* α-cristobalite SiO2(101) slab bearing 4.9 single silanols (≡Si-OH) per square nanometer of surface, band of the O-H stretch of hydrogen-bonded OH bonded to Si (one mode per cell) at the reacting site after the step O-Hf(C5H5)(NMe2)(OH)* + H2O → O-Hf(C5H5)(OH)2* + HNMe2 (earlier: HfCp(NMe2)3 binds at O-H and loses NMe2 as HNMe2, then H2O replaces the grafted group's NMe2 with OH, releasing HNMe2), lateral cell size 1.6 nm²: rev-vdW-DF2 (remark: such values missed their lab check in r2SCAN+rVV10; the product may have lower forms) harm. freq. 3226 cm⁻¹
* a single Co adatom on Ru(0001) with Ti in a quarter of its top layer: RPBE (remark: the same calculation in r2SCAN+rVV10 missed its lab check on metal adatoms; the added element's arrangement is assumed) atomic adsorption energy with respect to the isolated atom (negative means binding) -3.855 eV
* alpha-Al2O3 (R-3c), Nb on Al's site, charge 0, spin 1, about C3 symmetry, nucleus: Al with 6 O at 1.84 to 1.98 Å, 3.57 Å from the atom with the most spin, mean of 3 alike: PBEsol on HSE06 geometries (remark: the sign means little, as η is near 1) quadrupole coupling constant CQ(²⁷Al) 2.27 MHz
* c-BN, complex formed by Mg substituting for B and C substituting for B (MgB–CB), charge +1, spin 1/2, about Cs symmetry, nucleus: N with 4 B at 1.56 to 1.57 Å, 2.33 Å from the atom with the most spin, mean of 2 alike: DD-PBE0 on HSE06 geometries a_iso(¹⁴N) 5.01 MHz, ¹⁴N anisotropic hyperfine constant b (A∥ = a + 2b) 4.61 MHz, e²Qq/h (¹⁴N) 0.60 MHz, net unpaired spin inside the atomic Voronoi polyhedron 0.071 electrons
* Cl-saturated (2×1) dimer surface of Si(100), one Cl per dimer atom, after 3.4 nm⁻² of Cl→F exchange, one impact of a neutral 25 eV Ar atom, 0° incidence (along the normal), aimed 0.1 Å from the top Si atom, passing an F 1.5 Å above the top at 0.58 Å and an Si at the top at 0.10 Å, slab temperature 0 K: RPBE on r2SCAN geometries (remark: not checked against measurements; one trajectory, not a mean) net energy change of the relaxed slab plus any departed species at rest, relative to the pristine slab and the free projectile 3.34 eV
* V_O with 2 added H near the a-ZrO2/a-SiO2 interface, within non-crystalline ZrO2, 0.3 Å from interface no. 1: r²SCAN (remark: one site in one model; the glass itself may hold the carrier; the same calculation in HSE06 missed its lab check) 0/-2 trap level above the valence band edge of amorphous ZrO2 3.73 eV
* O vacancy decorated with NH near the interface of amorphous HfO2 on amorphous SiO2, within non-crystalline HfO2, 1.2 Å from interface no. 1: HSE06 (remark: one site in one model; its depth differs with its charge) total spin magnetization in charge state +1 1 μ_B, largest atomic Hirshfeld spin population, on N, charge state +1 0.74 μ_B
* perovskite CaTiO3 with 1 K for Ca and 1 Ta for Ti in 8 formula units, one quasi-random cell, stress-free, space group P1, pseudocubic axes a ≤ b ≤ c, single domain at 0 K and fixed strain: PBEsol (remark: the same calculation in r2SCAN+rVV10 missed its lab check; the perovskite cell's tilts and polarity may come from its cation order; the cell is polar, so this may be a frozen ferroelectric's response; r2SCAN+rVV10 overestimates undoped CaTiO3's permittivity) minimum principal static relative permittivity 83.8, middle eigenvalue of the static dielectric tensor 180, largest principal static dielectric constant 237
* gas-phase abstraction MoH2(EtCp)2 + OH → MoH2(cyclo[C(CH2CH2)CHCHCHCH])(EtCp) + H2O: ωB97X-D3(BJ) d(C-H) for the reacting bond of reactant 1 1.10 angstrom, MBO of the reacting C–H bond in reactant 1 0.97, Hirshfeld charge of Mo in the first reactant 0.35 e, Hirshfeld atomic charge of the carbon at the reaction centre in the first reactant -0.12 e
* amorphous Al2O3 between Mo(110) electrodes, mean line of the regular Al atoms 3 to 5.5 Å from the metal in the amorphous Al2O3 in a stack: r2SCAN ΔSCF (remark: one small model of the interface; the stack has a lower, rebuilt form; the oxide's binding energies are probably too high) Al 2p core-electron binding energy (CEBE) from the Fermi level, with one-line calibration to experiment 75.29 eV
* Cu (Fm-3m), brittle cleavage along a (100) sheet of Ru solutes occupying Cu lattice sites, Ru coverage 3.92 atoms nm⁻² or 1 per 4 primitive 1×1 cells, no net cell charge, cleavage through a 1.79 Å interlayer gap: RPBE on rescaled r2SCAN geometries (remark: not checked against measurements; may be of another magnetic state) ideal work of separation to form two relaxed surfaces 2.89 J/m²
* single La interstitial in densified amorphous SiO2, defect charge +1, ensemble average over cells: PBEsol on r2SCAN geometries (remark: not checked against measurements; the glass is a bond-switching model) migration barrier over 10 Å from the lowest-energy site 2.79 eV
* β-SiC, Mg substituting for Si (MgSi), 3C polytype, charge 0, spin 1, about C3v symmetry, nucleus: Mg with 4 C at 2.04 to 2.14 Å, part of the defect, 2.13 Å from the atom with the most spin: DD-PBE0 on HSE06 geometries ²⁵Mg NQCC -16.8 MHz, net unpaired spin inside the atomic Voronoi polyhedron 0.098 electrons
* gas-phase conversion of GeHI3 to GeI4 via protonolysis by HI with release of H2: ωB97M-V//ωB97X-D3(BJ) (remark: this method missed its lab check on activation energies) enthalpy barrier at 298 K with respect to the free reactants on the singlet potential energy surface 182.4 kJ/mol
* reaction Ni(acac)* + H* → Ni* + Hacac* on Al-terminated NiAl(100), Hacac: acetylacetone (enol), acac: acetylacetonate: RPBE//rev-vdW-DF2 (remark: this method puts whole depositions too far uphill) reaction energy at infinite separation of the adsorbed species 0.30 eV
* zinc-blende GaAs, complex formed by an As-site vacancy and Zn substituting for Ga (VAs–ZnGa), μ_tot(q = +2) = 0 μB, μ_tot(q = +1) = 1 μB: HSE06 (remark: one charge is never the lowest (negative U); such values missed their lab check) full width at half maximum of the emission band at 0 K for electron capture at charge +2 0.11 eV
* Au(111) slab, initially bare, with O surface coverage of 4.6 atoms per square nanometre, lateral cell area of 0.87 nm²: rev-vdW-DF2//r2SCAN+rVV10 (remark: a rebuilt layer, which a real surface needn't reach; r2SCAN+rVV10 missed its lab check on level shifts) vacuum level relative to the Fermi level 5.94 eV, work function change upon surface modification 0.50 eV
* MgO (Fm-3m), Re substituting for Mg (ReMg), μ_tot(q = +1) = 2 μB, μ_tot(q = 0) = 1 μB: DD-r2SCAN (remark: the carrier changes its orbital on the way; from an extrapolated curve; such barriers missed their lab check, and real ones can be far lower) height of the crossing point above the initial-state minimum in the configuration coordinate diagram, electron capture at q = +1 0.48 eV
* an O vacancy in amorphous In-Sn-Zn oxide (In:Sn:Zn = 3:1:2): DD-PBE0 (remark: a learned potential made the glass; leaves out levels buried in the valence band; some of its traps are shallow in r2SCAN, and may ionise in a larger cell) σ of the occupied KS defect level over sites, charge 0 0.43 eV
* bilayer of GaSe-type Ga2SSe (S-Ga-Ga-Se from the bottom) on SnS2 sliding from AbC AccA to AbC BaaB stacking, sites labeled bottom to top, uppercase for anions and lowercase for cations, strained to the same lattice parameter: optB86b-vdW (remark: not checked against measurements; sensitive to the choice of valence shells) interlayer binding energy (in AbC AccA stacking) 19.22 meV/Å², sliding barrier out of AbC AccA stacking 16.39 meV per unit cell, sliding barrier per area out of AbC AccA stacking 1.400 meV/Å^2, activation energy for interlayer sliding from AbC BaaB stacking 14.80 meV per unit cell, maximum interlayer shear stress for sliding out of AbC AccA stacking 318 MPa
* gas-phase silylation Mo((CH3)3CN)2Cl2 + SiH4 → Mo((CH3)3CN)2(SiH3)Cl + HCl: PW6B95-D3(BJ)//ωB97X-D3(BJ) (remark: not checked against measurements) enthalpy change from reactants to products at 298 K 95.0 kJ/mol
* Al(CH3)I adsorbed on Al-terminated D023-ZrAl3(110): rev-vdW-DF2 (remark: some starts fell apart, so it may be short-lived) shortest Al-Zr distance (adsorbate Al, surface Zr) 2.81 angstrom, shortest bond from adsorbate Al to surface Al 2.85 angstrom, shortest I-Al distance (adsorbate I, surface Al) 2.78 angstrom, intra-adsorbate Al–C bond length 1.98 angstrom, intra-adsorbate C–H bond length 1.10 angstrom, intra-adsorbate Al–I bond length 2.80 angstrom
* amorphous In-Ga oxide (In:Ga = 1:2), Ga atom (bonded to 5 O; 2.72 Å from the defect) at an O vacancy holding two H (charge +2; as one H on metal and a hydroxyl; the missing O was bonded to 2 In and 1 Ga; nearest metals Ga at 1.9 Å, In at 2.3 Å, In at 2.4 Å, In at 3.4 Å and Ga at 3.5 Å): HSE06 on r2SCAN geometries (remark: such values missed their lab check; a learned potential made the glass; includes a lasting rearrangement of the glass) ⁷¹Ga QCC (C_Q) 25.2 MHz
* amorphous phase of In-Ga-Zn-O with 1:3:2 cation stoichiometry, O atom (bonded to 2 Ga and 1 Zn; 3.49 Å from the defect) at an O vacancy holding two H (charge +2; as one H on metal and a hydroxyl; the missing O was bonded to 2 Ga and 2 Zn; nearest metals Zn at 1.5 Å, Ga at 1.9 Å, Zn at 2.2 Å, Ga at 2.3 Å and Ga at 3.3 Å): r²SCAN (remark: such values missed their lab check; a learned potential made the glass) C_Q(¹⁷O) 5.60 MHz, EFG asymmetry parameter η 0.24
* slab of Ge(110) whose top-layer atoms are each capped with one H, etch step (*Ge)(*GeH)2GeH + I(g) → (*Ge)(*GeH)2Ge• + HI(g) (I• taking H), periodic slab with a lateral area of 1.36 nm²: HSE06-D3(BJ)//r2SCAN+rVV10 (remark: its k-points omit Γ, so the gap may be too wide) theoretical energy gap Eg of the thin slab with its surface states prior to the reaction 2.47 eV, highest occupied level of the slab relative to the vacuum level before reaction -5.15 eV, E_LUMO − E_vac of the slab before reaction -2.68 eV, theoretical HOMO–LUMO gap of the thin slab after the step (including surface states, any gaseous product removed) 1.14 eV, highest occupied eigenvalue of the reacted slab, referenced to the vacuum level, with no gas-phase products present -5.04 eV, lowest unoccupied orbital energy ε_LUMO of the slab relative to E_vac (post-step, any volatile product removed) -3.90 eV
* monoclinic HfO2, complex formed by an O-site vacancy and Zr substituting for Hf (VO–ZrHf), defect charge +1, S = 1/2, O position (3 × Hf, d_avg = 2.08 Å), ~C1 point symmetry: DD-PBE0 on HSE06 geometries total hafnium spin population 0.37 electrons, total oxygen spin population 0.34 electrons, total zirconium spin population 0.29 electrons
* rutile GeO2 (P42/mnm), vanadium (V, which isn't a vacancy) on Ge's site, charge 0, spin 1/2, about D2h symmetry, nucleus: Ge with 6 O at 1.87 to 1.91 Å, 3.44 Å from the atom with the most spin, mean of 4 alike: DD-PBE0 on HSE06 geometries (remark: the isotropic part lacks core polarization) a_iso(⁷³Ge) -0.73 MHz, ⁷³Ge dipolar hyperfine constant T (A∥ = a_iso + 2T) -0.06 MHz
* amorphous InZnO_x (In/Zn = 1/1), In atom (bonded to 6 O; 3.61 Å from the defect) at interstitial H (charge -1; as a hydroxyl; nearest metals Zn at 2.5 Å, Zn at 2.7 Å, In at 2.8 Å, In at 2.8 Å and In at 3.0 Å): r²SCAN (remark: not checked against measurements; a learned potential made the glass; it may ionize in a larger cell; metals trap two of the electrons, and in HSE06 such forms are almost never as stable as charge +1; without the cell's charged background, about 0.2 eV higher per unit of positive charge; with the core hole its sign may differ) In 1s BE shift (initial state only) vs. mean In BE of the defect-free film -0.04 eV, initial-state In 1s core-level binding energy shift relative to the same atom in the defect-free structure 0.06 eV
* amorphous InGaO_x (In/Ga = 3/1), O atom (bonded to 4 In at 2.11 to 2.31 Å), pristine, quenched model 5: r²SCAN (remark: such values missed their lab check; a learned potential made the glass) C_Q(¹⁷O) -2.26 MHz, EFG asymmetry parameter η 0.80
* interstitial O near the interface of amorphous Al2O3 on amorphous SiO2, 3.4 Å into the amorphous Al2O3 from interface 1, bonded to 1 O + 1 Si at charge +1, bonded to 2 Si at charge -2: TASK (remark: one site in one model; includes a wider rearrangement of the stack; the defect moves or rebonds away from this site; not converged with the cell's size; an unsure charge correction; the same calculation in HSE06 missed its lab check) 0/-2 trap level above the valence band edge of amorphous Al2O3 0.20 eV
* the gas-phase protolysis Pt(OH)F5 + H2O → Pt(OH)2F4 + HF: PBE0-D3(BJ)//ωB97X-D3(BJ) (remark: the same calculation in ωB97M-V missed its lab check on activation energies; strong spin-orbit coupling is left out) TS enthalpy at 298 K vs. separated reactants (triplet path, step 1 of 2) 40.6 kJ/mol
* Ba-site co-substituted BaZrO3 perovskite (1 La + 1 Na, 8-f.u. cell), minimum-energy configuration among those examined, no residual stress, sp. gr. P-4m2: r2SCAN+rVV10 (remark: not checked against measurements) O contribution to the valence band maximum 0.97, fractional contribution of zirconium to the conduction band edge 0.85, fractional contribution of oxygen to the conduction band edge 0.07, fractional contribution of barium to the conduction band edge 0.05